{"formula": "IrMn", "sg": "P4/mmm", "case": "(110) facet, t_film = 3.7 Å", "xc": "DFT (PBE)", "electron work function [eV]": 4.97}
{"formula": "AlBN2", "sg": "P3m1", "case": "(11-20) facet, t_film = 4.3 Å", "xc": "r2SCAN meta-GGA", "surface energy σ [J/m2]": 1.57}
{"formula": "RbNiFeAs2", "sg": "I-4m2", "xc": "SevenNet-0 (machine-learned potential)", "E_f [eV/atom]": -0.40}
{"formula": "Zr3Mn2Ga6", "sg": "Pmmn", "xc": "r2SCAN meta-GGA", "average DOS within approximately ±0.4 eV of the Fermi level [states/eV per atom]": 0.475, "electron spin polarization in an energy window around EF [%]": -15.82, "maximum local spin moment [μB]": 2.818}
{"formula": "nickel monoaluminide", "sg": "R-3m", "case": "substitutional Fe impurity at the Ni site, biaxially strained by +1.6% in the (0001) plane ({111} in cubic notation), substituted fraction 1/16", "xc": "r2SCAN meta-GGA", "substitution energy [eV]": 0.77}
{"formula": "InGa2As3", "sg": "Imm2", "xc": "PET-MAD-S 1.6 (machine-learned potential)", "E_f [eV/atom]": -0.41}
{"formula": "rock salt lithium chloride", "case": "(001) facet, t_film = 10.2 Å", "xc": "HSE06@PBE", "calculated minimum direct band gap [eV]": 7.153, "expt.": "bulk LiCl (Fm-3m): band gap = 9.5 eV (approximate, exciton absorption not clearly separated, optical absorption)"}
{"formula": "L12 AuCu3", "sg": "Pm-3m", "case": "(111) facet, t_film = 4.3 Å", "xc": "DFT (PBE)", "remark": "doubtful: it includes the strain energy of another functional's geometry", "surface energy σ [J/m2]": 1.02}
{"formula": "TiRuIr2O8", "sg": "Pmmm", "case": "substitutional F impurity at the O site (next to 2 Ir and 1 Ru), 1 out of 16", "xc": "DFT (PBE)", "remark": "doubtful: the average over energy may be far from the value at the Fermi level itself, and can even change the other way", "average DOS within approximately ±0.4 eV of the Fermi level [states/eV per atom]": 0.521}
{"formula": "Sn2Pt2S3Se5", "sg": "Pm", "xc": "rVV10", "mean interlayer distance [Å]": 5.676}
{"formula": "Be4TiV", "sg": "F-43m", "xc": "DFT (PBEsol)", "average DOS within approximately ±0.4 eV of the Fermi level [states/eV per atom]": 0.647, "electron spin polarization in an energy window around EF [%]": -34.53, "modulus of rigidity (Hill average) [GPa]": 106.6, "Young's modulus (Voigt–Reuss–Hill average) [GPa]": 255.4, "single-crystal elastic constant C11 [GPa]": 282.9, "single-crystal elastic constant C12 [GPa]": 69.61}
{"formula": "Ga2AlP3", "sg": "P3m1", "case": "(11-20) facet, t_film = 7.8 Å", "xc": "HSE06@PBE", "electron affinity (EA) [eV]": 3.94}